Relaxed structures from a DFT study of interstitial O near the interface of amorphous HfO2 on amorphous InGaZnO4

They can include metastable forms and reference structures, such as a clean host or a free molecule. Learned potentials proposed many of the starting structures, and made any amorphous part.

A periodic cell (Ga20Hf40In20O161Zn20, charge +2), relaxed in HSE06:
261
Lattice="11 0 0 0 11 0 0 0 26.3517" pbc="T T T"
O 7.82 1.05 0.045
O 4.602 5.495 0.17
In 1.744 9.311 0.216
O 4.96 0.204 0.509
Ga 0.863 4.366 0.723
O 3.403 8.163 0.785
In 9.449 2.188 0.865
Zn 5.201 2.075 1.032
O 10.389 5.649 0.961
O 0.227 7.997 1.061
O 7.618 9.702 1.45
O 7.245 5.482 1.811
Zn 7.077 7.608 1.842
O 0.751 10.328 1.812
In 1.878 1.073 1.916
O 1.946 5.499 1.857
In 9.718 9.621 1.868
In 4.766 9.671 1.852
Zn 7.245 0.581 2.02
O 0.843 2.94 2.034
O 3.633 2.192 2.239
O 6.651 2.478 2.3
Ga 9.033 5.522 2.388
Ga 0.598 6.756 2.392
O 8.91 7.516 2.414
O 9.231 0.814 2.579
In 3.529 6.815 2.612
O 9.248 3.638 2.67
Zn 2.917 3.855 2.833
O 5.378 7.876 2.822
Zn 6.167 4.239 2.935
O 3.146 10.459 2.889
O 1.795 7.866 3.233
O 4.474 4.982 3.382
O 5.847 10.931 3.367
Ga 1.492 9.683 3.615
Zn 4.182 0.973 3.743
O 10.501 5.896 3.663
Zn 8.083 2.492 3.837
In 0.132 3.837 3.845
O 10.369 9.396 3.938
O 1.189 0.679 4.099
In 10.173 0.459 4.624
O 2.032 4.151 4.55
O 7.722 6.099 4.585
In 9.204 7.687 4.579
In 5.872 7.332 4.827
Ga 6.844 10.486 4.823
O 3.717 6.931 4.865
O 7.368 8.778 4.933
O 6.703 3.39 4.981
O 8.152 0.8 5.205
O 10.234 2.659 5.24
O 3.717 1.744 5.426
O 2.052 9.496 5.446
In 3.668 4.902 5.535
Ga 7.265 4.883 5.895
In 2.005 0.647 6.114
Zn 5.401 2.216 6.098
Ga 3.012 8.086 6.095
O 5.97 0.143 6.306
O 5.639 5.712 6.27
O 9.953 7.541 6.507
O 10.949 10.778 6.504
O 4.792 8.507 6.655
Zn 0.422 8.828 6.814
Ga 10.643 3.071 6.993
Ga 7.738 1.02 7.101
O 1.875 7.431 7.345
O 0.085 4.787 7.439
O 8.334 4.914 7.393
Ga 4.888 10.178 7.45
O 3.344 4.545 7.541
O 1.007 1.936 7.621
Ga 9.77 6.108 7.604
O 6.483 2.3 7.684
O 3.141 10.7 7.697
O 9.195 2.189 7.791
Zn 5.523 7.001 7.758
O 8.449 10.606 8.036
Zn 1.774 5.618 8.08
In 10.383 0.387 8.446
O 7.175 7.308 8.683
O 0.606 9.527 8.833
In 7.795 3.486 8.94
O 5.763 10.43 9.007
Zn 2.034 2.254 9.183
Ga 4.209 4.538 9.267
O 4.507 6.444 9.27
O 10.244 6.671 9.344
In 7.558 9.216 9.259
Ga 2.389 9.994 9.261
Zn 5.5 1.39 9.462
O 3.941 2.686 9.539
O 6.107 4.495 10.006
O 3.642 8.902 10.018
O 2.408 5.386 10.098
Ga 10.896 8.331 10.073
O 2.157 0.463 10.28
O 7.176 1.963 10.278
O 10.091 0.9 10.402
O 9 3.966 10.619
In 6.331 6.614 10.552
Ga 3.157 7.132 10.555
O 9.271 9.029 10.587
Ga 9.624 5.688 10.796
O 1.36 2.741 10.959
O 1.392 7.888 11.065
O 6.485 8.786 11.076
Ga 4.909 9.827 11.132
O 5.035 0.652 11.298
In 8.321 0.68 11.372
Zn 0.649 0.595 11.555
In 3.39 1.838 11.575
Ga 1.71 4.4 11.628
O 8.171 6.439 11.612
Zn 6.793 3.366 11.703
O 0.001 5.195 11.902
O 4.549 6.726 11.874
O 3.496 3.909 12.141
In 9.873 3.232 12.469
In 8.585 8.447 12.53
O 0.298 9.932 12.563
O 4.247 9.396 12.809
O 7.939 2.168 12.895
Ga 4.47 5.213 12.883
Ga 1.048 8.302 12.952
O 8.097 10.506 13.011
O 10.777 1.55 13.189
O 6.193 4.525 13.166
O 2.65 1.001 13.316
O 10.385 7.466 13.342
O 2.009 6.681 13.443
Zn 5.541 8.257 13.522
O 1.169 3.904 13.582
Zn 7.77 5.802 13.722
O 7.247 7.637 13.838
Zn 10.277 10.706 13.942
O 9.392 4.597 13.99
Hf 0.228 5.711 14.117
Zn 3.254 10.306 14.142
Hf 1.432 2.107 14.442
Hf 7.44 0.958 14.624
O 4.263 5.494 14.713
O 1.85 8.829 14.743
O 5.676 2.25 15.078
Hf 2.993 7.109 15.259
Hf 5.686 4.229 15.389
O 4.727 8.17 15.351
O 8.978 10.874 15.387
O 0.68 0.292 15.513
O 8.461 2.343 15.713
O 7.357 5.186 15.685
O 6.096 10.808 15.717
O 2.889 2.594 15.822
O 1.657 5.633 15.819
O 0.119 2.778 15.923
O 10.216 5.991 15.912
O 3.35 10.705 16.06
Hf 9.195 4.255 16.191
Hf 4.524 1.235 16.491
Hf 10.027 1.14 16.56
Hf 1.326 9.697 16.692
Hf 5.849 9.021 16.775
O 7.515 8.013 16.935
O 2.42 7.816 17.133
O 10.825 8.23 17.131
O 5.412 4.309 17.346
Hf 1.762 3.32 17.442
Hf 0.618 6.378 17.43
O 10.885 4.306 17.654
O 10.467 10.568 17.813
O 5.846 1.444 18.018
O 8.319 4.598 17.976
O 5.111 7.383 17.96
Hf 9.053 8.728 18.111
O 3.475 2.252 18.227
Hf 6.758 6.082 18.155
O 9.344 1.966 18.288
O 2.26 10.183 18.359
O 2.113 5.106 18.541
O 5.103 9.896 18.523
O 1.04 1.907 18.588
O 7.959 10.366 18.558
Hf 3.574 8.455 19.025
Hf 5.22 3.187 19.096
O 8.14 7.158 19.185
Hf 9.816 3.768 19.303
O 10.609 6.081 19.326
Hf 9.668 0.408 19.604
Hf 2.541 0.805 19.609
Hf 6.306 0.226 19.714
O 1.71 7.715 19.687
O 5.911 5.247 19.768
O 9.992 8.85 19.966
O 6.823 2.482 20.137
O 4.54 1.239 20.338
Hf 1.397 5.71 20.358
O 0.51 0.13 20.577
O 8.653 4.769 20.586
O 3.008 9.893 20.618
O 9.707 2.168 20.739
O 4.144 3.816 20.714
O 0.439 3.984 20.718
O 4.308 7.581 20.738
O 8.102 0.171 20.887
Hf 9.292 6.708 20.871
Hf 0.822 9.084 20.984
O 2.252 1.949 21.317
O 5.978 9.921 21.461
Hf 4.661 5.655 21.557
Hf 7.438 3.575 21.691
O 0.184 7.002 21.731
Hf 0.375 2.192 21.836
O 7.883 7.837 21.828
O 2.561 5.92 21.976
Hf 4.089 2.251 22.21
Hf 4.149 9.245 22.255
O 6.459 5.215 22.445
Hf 7.906 9.822 22.358
O 10.049 9.547 22.541
O 2.066 8.658 22.574
O 4.018 0.208 22.843
O 6.101 2.375 22.812
O 8.983 5.742 22.861
O 4.098 4.211 23.099
O 8.589 2.962 23.215
O 5.174 7.369 23.3
O 0.612 0.789 23.435
Hf 1.498 6.947 23.425
O 0.307 3.349 23.511
Hf 7.311 6.837 23.477
O 8.524 0.133 23.998
O 7.395 8.781 24.101
O 3.165 2.112 24.228
Hf 9.653 4.397 24.289
Hf 10.429 10.389 24.318
Hf 7.181 1.993 24.537
O 3.748 9.284 24.545
O 6.101 0.224 24.557
O 0.058 6.004 24.603
O 2.907 6.308 24.704
Hf 4.088 0.273 24.895
O 0.617 8.593 24.859
Hf 1.096 2.048 25.012
Hf 3.902 4.048 25.012
O 8.428 6.276 25.264
Hf 4.431 7.456 25.298
O 5.499 5.472 25.354
O 5.422 2.773 25.568
O 8.18 3.553 25.591
Hf 7.425 10.094 25.711
O 10.682 0.84 25.879
Hf 10.153 7.27 25.859
O 9.366 9.25 25.884
O 10.677 3.394 25.956
O 2.188 3.624 26.007
O 2.285 0.397 26.084
Zn 7.216 5.011 26.326
O 6.321 7.628 26.322
O 5.737 8.938 26.259

A periodic cell (Ga40Hf80In40O321Zn40, charge +2), relaxed in HSE06:
521
Lattice="11 11 0 -11 11 0 0 0 26.3517" pbc="T T T"
O -3.114 12.051 0.035
O 7.849 12.077 0.05
O -4.912 8.363 0.11
O 4.57 5.458 0.19
In -9.248 9.34 0.207
In 1.708 9.298 0.247
O 4.366 16.735 0.442
O -5.748 11.017 0.454
O 4.958 11.259 0.531
Ga 0.894 4.356 0.727
O -7.553 8.292 0.673
Ga 0.811 15.338 0.707
O 3.395 8.169 0.773
In -1.544 2.206 0.877
In -1.422 13.083 0.91
O -0.675 16.615 0.899
O -0.57 5.633 0.956
Zn -5.753 12.961 1.023
Zn 5.175 13.131 1.042
O 0.186 8.004 1.103
O 0.244 18.955 1.086
O 7.622 9.721 1.432
O -3.337 9.767 1.543
O -3.798 5.446 1.743
Zn -3.993 7.538 1.653
Zn 7.06 7.614 1.831
In -6.171 9.572 1.836
In 4.759 9.68 1.835
O -10.232 10.309 1.813
O 0.72 10.318 1.848
O -3.763 16.488 1.796
O 1.961 5.497 1.866
In -1.299 9.558 1.883
In 1.87 12.046 1.908
In -9.103 12.06 1.912
In -1.272 20.601 1.857
Zn -3.727 11.595 2.05
Zn 7.237 11.584 2.015
O 0.698 13.823 1.955
O 1.823 16.364 1.957
O 0.892 2.945 2.057
O -7.324 13.154 2.208
O 3.597 13.19 2.248
In 3.644 17.622 2.203
Ga -1.997 5.502 2.293
O -4.361 13.457 2.313
Ga 0.593 6.737 2.398
O -2.175 7.463 2.36
O 6.631 13.448 2.35
Ga -1.959 16.546 2.358
O -2.117 18.521 2.398
Ga 0.67 17.782 2.462
O -1.751 3.628 2.649
In 3.532 6.8 2.6
O 9.248 11.8 2.583
O -1.765 11.88 2.67
O -1.762 14.689 2.699
Zn 2.936 3.811 2.83
O -5.64 7.773 2.798
O 5.365 7.876 2.817
O -7.801 10.456 2.83
O 3.139 10.448 2.886
Zn 2.929 14.835 2.903
Zn -4.828 15.225 2.899
Zn 6.186 15.236 2.949
O 1.998 18.837 3.115
O 1.798 7.854 3.23
O 4.484 4.961 3.385
O -5.145 10.888 3.393
O 5.84 10.906 3.368
O 4.489 15.921 3.465
O -0.534 5.893 3.643
Ga -9.393 9.626 3.571
Ga 1.487 9.667 3.62
Zn -6.785 11.938 3.732
Zn 4.184 11.961 3.738
O -0.491 16.941 3.665
In 0.125 3.853 3.837
Zn -2.884 13.479 3.839
Zn 8.107 13.469 3.845
In 0.112 14.829 3.805
O -0.602 20.341 3.919
O -0.678 9.35 3.952
O -9.775 11.645 4.084
O 1.183 11.649 4.116
O 2.035 4.137 4.542
In -1.869 7.633 4.546
O -3.321 6.026 4.561
In -0.837 11.429 4.637
In 10.206 11.413 4.59
O 1.988 15.04 4.595
O -3.289 17.088 4.583
In -1.799 18.669 4.568
In -5.202 7.229 4.772
In 5.868 7.313 4.815
Ga -4.17 10.417 4.85
Ga 6.853 10.467 4.813
O 3.716 6.914 4.863
O 7.364 8.758 4.931
O 3.686 17.869 4.949
O -3.702 8.692 4.974
O 6.744 14.33 5.022
O -4.275 14.356 4.992
O -0.756 2.639 5.217
O -2.854 11.73 5.24
O 8.181 11.756 5.202
O -0.785 13.653 5.227
O -8.931 9.459 5.425
O -7.273 12.729 5.407
O 3.73 12.712 5.433
In 3.674 4.881 5.524
O 2.041 9.474 5.45
In 3.625 15.88 5.555
Ga -3.743 4.85 5.911
Ga -3.738 15.864 5.885
Ga -7.991 8.052 6.129
Ga 3.005 8.066 6.092
In -8.983 11.624 6.093
In 2.002 11.638 6.112
Zn -5.582 13.183 6.078
Zn 5.417 13.2 6.087
O -5.364 5.651 6.311
O 5.636 5.693 6.269
O -5.037 11.113 6.331
O 5.984 11.124 6.301
O -1.068 7.513 6.477
O -0.056 10.76 6.516
O -1.063 18.534 6.508
O -0.04 21.761 6.49
O -6.235 8.497 6.713
O 4.782 8.495 6.655
Zn 0.396 8.806 6.789
Zn 0.412 19.818 6.801
Ga -0.357 3.054 6.971
Ga -0.363 14.063 6.973
Ga -3.269 11.996 7.107
Ga 7.743 12.001 7.088
O 1.859 7.417 7.339
O 0.083 4.771 7.425
O -2.663 4.898 7.406
Ga 4.887 10.17 7.44
O 0.069 15.778 7.449
O -2.679 15.912 7.394
O 1.84 18.445 7.388
O 3.339 4.538 7.535
Ga -6.127 10.163 7.477
O 1.005 1.922 7.611
Ga -1.231 6.095 7.592
O 0.999 12.929 7.617
O 3.298 15.523 7.567
Ga -1.24 17.102 7.604
Zn -5.465 6.987 7.745
Zn 5.527 6.99 7.749
O -7.873 10.71 7.704
O 3.141 10.695 7.695
O -4.525 13.281 7.691
O 6.481 13.268 7.7
O -1.805 2.178 7.777
O -1.808 13.181 7.788
O 8.453 10.595 8.036
Zn 1.766 5.606 8.069
O -2.556 10.605 8.075
Zn 1.75 16.625 8.1
In 10.384 11.383 8.434
In -0.615 11.385 8.451
O -3.823 7.298 8.696
O 7.167 7.307 8.69
O 0.604 9.519 8.833
O 0.588 20.537 8.838
In -3.205 3.467 8.941
In -3.207 14.479 8.931
O -5.254 10.428 9.041
O 5.758 10.42 9
Zn 2.028 2.247 9.175
Zn 2.032 13.267 9.174
Ga 4.203 4.541 9.257
O 4.495 6.449 9.261
O -0.757 6.663 9.335
In -3.448 9.204 9.271
In 7.548 9.217 9.261
Ga -8.63 9.993 9.261
Ga 2.383 9.998 9.259
Ga 4.202 15.536 9.265
O 4.506 17.438 9.272
O -0.767 17.672 9.345
Zn -5.506 12.402 9.458
Zn 5.5 12.38 9.458
O -7.069 13.692 9.543
O 3.94 13.684 9.548
O -7.368 8.903 10.006
O 3.629 8.907 10.032
O -4.902 15.499 9.996
O 6.105 15.487 10.007
O 2.396 5.386 10.091
Ga -0.105 8.322 10.07
O 2.397 16.397 10.115
Ga -0.115 19.333 10.072
O -8.847 11.463 10.286
O 2.145 11.469 10.274
O -3.831 12.972 10.28
O 7.171 12.957 10.292
O -0.915 11.904 10.406
O 10.085 11.899 10.392
Ga 3.144 7.13 10.548
O -2.002 3.962 10.621
In -4.675 6.605 10.552
In 6.316 6.616 10.554
O -1.728 9.018 10.595
O -2.009 14.968 10.616
Ga 3.153 18.138 10.553
O -1.741 20.027 10.591
Ga -1.386 5.689 10.79
Ga -1.387 16.69 10.797
O 1.352 2.746 10.951
O 1.357 13.75 10.955
O 1.383 7.882 11.072
O -4.525 8.783 11.083
O 6.475 8.786 11.08
Ga -6.093 9.846 11.104
Ga 4.898 9.82 11.148
O 1.384 18.903 11.064
O 5.02 11.646 11.293
O -5.969 11.673 11.304
In -2.688 11.686 11.369
In 8.329 11.685 11.384
Ga 1.693 4.405 11.622
O -2.834 6.439 11.613
Zn -10.36 11.606 11.554
Zn 0.645 11.607 11.558
In -7.62 12.848 11.576
In 3.382 12.839 11.572
Ga 1.704 15.405 11.637
O -2.84 17.438 11.614
Zn -4.219 14.373 11.699
Zn 6.783 14.365 11.705
O -0.008 5.21 11.903
O -6.455 6.733 11.879
O 4.53 6.729 11.863
O -0.008 16.197 11.903
O 3.493 14.911 12.145
O 3.473 3.92 12.153
In -1.141 3.249 12.485
In -2.422 8.45 12.536
In -1.134 14.237 12.469
In -2.422 19.453 12.533
O 0.305 9.946 12.568
O 0.275 20.944 12.562
O -6.772 9.413 12.779
O 4.249 9.407 12.835
Ga 4.45 5.228 12.887
O -3.067 13.177 12.89
O 7.932 13.175 12.904
Ga 4.464 16.217 12.886
Ga 1.038 19.318 12.95
Ga 1.046 8.315 12.961
O -2.913 10.512 13.005
O 8.085 10.51 13.02
O -0.233 1.561 13.185
O -0.22 12.563 13.193
O -4.827 15.535 13.153
O 6.185 15.53 13.162
O -8.365 12.015 13.316
O 2.648 12.016 13.324
O -0.623 18.474 13.338
O -0.62 7.483 13.353
O 2.001 17.694 13.437
O 2.001 6.698 13.459
Zn -5.482 8.258 13.481
O 1.147 3.914 13.587
Zn 5.546 8.284 13.565
O 1.171 14.915 13.588
Zn -3.252 5.81 13.729
Zn -3.241 16.8 13.71
O -3.774 7.644 13.831
O 7.245 7.64 13.842
Zn 10.269 10.723 13.95
O -1.624 4.617 13.995
Zn -0.713 10.717 13.95
O -1.609 15.603 13.986
Hf 0.22 5.726 14.127
Zn -7.742 10.317 14.133
Hf 0.22 16.722 14.119
Zn 3.25 10.325 14.167
Hf 1.422 2.118 14.451
Hf 1.433 13.121 14.458
Hf -3.569 11.971 14.62
Hf 7.428 11.97 14.639
O 4.257 5.522 14.716
O 4.251 16.505 14.713
O 1.836 19.847 14.732
O 1.847 8.85 14.758
O -5.336 13.27 15.078
O 5.664 13.253 15.083
Hf 2.982 7.135 15.28
O -6.291 8.199 15.314
Hf 2.983 18.128 15.251
O 4.719 8.192 15.38
O -2.029 10.885 15.378
O 8.972 10.894 15.396
Hf -5.327 15.247 15.393
Hf 5.665 15.233 15.4
O -10.335 11.312 15.514
O 0.677 11.306 15.519
O -3.667 5.203 15.693
O -4.915 10.83 15.704
O 6.096 10.825 15.743
O -2.55 13.355 15.706
O 8.445 13.359 15.726
O -3.646 16.187 15.658
O 1.646 5.654 15.829
O -8.123 13.615 15.824
O 2.881 13.609 15.844
O 1.643 16.658 15.815
O 0.103 2.795 15.924
O -0.797 6.01 15.916
O 0.111 13.785 15.932
O -0.797 17.007 15.908
O -7.657 10.725 16.044
O 3.353 10.731 16.081
Hf -1.82 4.274 16.198
Hf -1.815 15.269 16.19
Hf -6.483 12.251 16.494
Hf 4.522 12.263 16.528
Hf -0.984 1.162 16.577
Hf -0.988 12.151 16.561
Hf -9.693 9.715 16.689
Hf 1.317 9.723 16.725
Hf -5.163 9.032 16.755
Hf 5.832 9.048 16.816
O -3.488 8.047 16.919
O 7.497 8.036 16.956
O -0.189 8.249 17.142
O 2.402 18.84 17.121
O -0.193 19.25 17.129
O 2.404 7.842 17.153
O -5.591 15.33 17.348
O 5.378 15.271 17.337
Hf 0.597 6.396 17.445
Hf 0.606 17.399 17.432
Hf 1.756 3.345 17.451
Hf 1.754 14.334 17.469
O -0.121 15.329 17.648
O -0.127 4.325 17.654
O -0.528 10.591 17.815
O 10.456 10.59 17.819
O -5.907 7.401 17.904
O -2.695 4.61 17.972
O 5.094 7.411 17.984
O -5.16 12.46 18.014
O -2.693 15.625 17.964
Hf -4.267 6.091 18.144
Hf -1.964 8.739 18.121
O 5.837 12.465 18.053
Hf -1.956 19.755 18.13
O -7.53 13.28 18.23
Hf -4.254 17.111 18.18
O -1.665 1.98 18.308
O -8.751 10.222 18.336
O -1.669 12.98 18.278
O 3.461 13.271 18.259
O 2.254 10.226 18.381
O 2.095 5.134 18.549
O -5.899 9.91 18.504
O -3.044 10.391 18.549
O 2.104 16.125 18.543
O 1.031 1.932 18.587
O 5.088 9.922 18.557
O 7.948 10.387 18.579
O 1.028 12.955 18.646
Hf -7.449 8.482 18.999
Hf 3.549 8.484 19.059
Hf -5.779 14.199 19.101
O -2.885 7.168 19.18
Hf 5.194 14.214 19.157
O -2.865 18.182 19.205
Hf -1.188 3.786 19.31
O -0.414 6.106 19.326
Hf -1.183 14.778 19.297
O -0.401 17.103 19.322
Hf -1.345 11.417 19.615
Hf 9.658 11.422 19.626
Hf -8.468 11.819 19.621
O -5.171 5.275 19.7
O 1.685 7.75 19.717
Hf -4.69 11.227 19.718
Hf 2.547 11.837 19.667
O 1.678 18.741 19.67
Hf 6.288 11.261 19.754
O -5.109 16.278 19.768
O -1.033 8.892 19.968
O -1.012 19.9 19.969
O -4.173 13.486 20.136
O 6.813 13.503 20.175
O -6.461 12.249 20.331
Hf 1.374 5.746 20.372
O 4.535 12.279 20.38
Hf 1.392 16.737 20.365
O -2.368 4.775 20.568
O -8.024 9.91 20.605
O 3.007 9.926 20.638
O -10.495 11.158 20.581
O 0.493 11.152 20.605
O -2.361 15.777 20.563
O 0.431 4.003 20.713
O -6.739 7.591 20.66
O -1.306 13.185 20.717
O -6.843 14.824 20.723
O 0.416 15.017 20.725
O -1.312 2.197 20.773
O 4.294 7.601 20.756
O 4.136 14.838 20.795
Hf -1.76 6.7 20.9
O -2.898 11.148 20.903
O 8.095 11.196 20.912
Hf -1.703 17.7 20.878
Hf 0.759 9.109 21.034
Hf 0.825 20.106 21
O -8.745 12.976 21.319
O -5.029 9.923 21.43
O 2.245 12.976 21.375
O 5.984 9.927 21.481
Hf 4.67 5.667 21.583
Hf 4.652 16.723 21.589
Hf -3.516 3.559 21.736
O 0.146 6.991 21.745
Hf -3.522 14.547 21.702
O 0.186 18.028 21.733
O -3.125 7.824 21.845
Hf 0.354 13.207 21.849
O -3.092 18.84 21.844
Hf 0.377 2.222 21.853
O 2.551 5.921 21.984
O 2.542 16.93 21.986
Hf -6.895 13.266 22.204
O -4.518 5.218 22.291
Hf -6.827 9.228 22.256
Hf 4.139 9.269 22.259
Hf 4.079 13.337 22.323
Hf -3.127 9.773 22.382
Hf 7.923 9.825 22.368
O -4.51 16.201 22.424
O -0.931 20.546 22.541
O 2.046 8.663 22.58
O -0.93 9.522 22.561
O 2.079 19.686 22.599
O -6.961 11.234 22.838
O -4.859 13.376 22.823
O -2.012 16.715 22.846
O -2.066 5.665 22.887
O 4.026 11.224 22.853
O 6.095 13.434 22.875
O 4.128 4.222 23.114
O -5.928 7.421 23.103
O -2.297 13.888 23.156
O 4.109 15.282 23.225
O -2.418 2.948 23.316
O 5.183 7.291 23.297
O 0.607 0.793 23.429
Hf 1.487 6.949 23.433
O 0.591 11.809 23.445
Hf 1.522 17.964 23.442
O 0.303 3.356 23.529
O 0.374 14.375 23.509
Hf -3.693 17.832 23.472
Hf -3.761 6.729 23.559
O -2.46 11.131 23.966
O 8.532 11.089 24.015
O -3.693 8.735 24.121
O 7.321 8.802 24.09
O -7.865 13.128 24.177
O 3.212 13.082 24.311
Hf -1.329 15.384 24.258
Hf -0.563 21.387 24.328
Hf -1.361 4.425 24.368
Hf -0.607 10.401 24.351
O -7.034 9.323 24.536
O 3.788 9.251 24.488
O -4.836 11.177 24.492
Hf -3.705 12.909 24.504
O 0.066 6.006 24.61
O 6.088 11.341 24.626
Hf 7.15 13.111 24.63
O 0.069 17.013 24.592
O 2.89 6.327 24.712
O 2.95 17.36 24.704
O -5.129 5.861 24.882
O 0.605 8.606 24.883
Hf 4.07 11.24 24.9
Hf -6.825 11.322 24.865
O 0.633 19.608 24.877
Hf 1.117 2.043 25.003
Hf 3.934 3.988 25.024
Hf 1.16 13.063 24.991
Hf 3.95 15.41 25.182
O -2.583 17.337 25.244
O -2.52 6.313 25.301
Hf 4.423 7.437 25.289
Hf -6.422 7.465 25.316
O -2.897 14.614 25.432
O -5.506 16.434 25.398
O -5.653 13.592 25.545
O -2.79 3.618 25.693
Hf 7.428 10.12 25.694
O 5.527 14.109 25.721
Hf -3.732 9.986 25.796
O -0.255 0.799 25.896
Hf -0.857 7.283 25.859
O -1.698 9.246 25.887
O -0.234 11.809 25.902
O -0.354 14.355 25.916
Hf -0.837 18.258 25.87
O -1.637 20.237 25.886
O -0.288 3.358 25.979
O 2.212 3.614 26.01
O 2.195 14.708 25.98
O 2.308 11.342 26.11
O -8.606 11.421 26.109
Zn -4.125 4.947 26.265
O 6.286 7.642 26.331
O 5.725 8.963 26.259
Zn -3.742 16.035 26.314
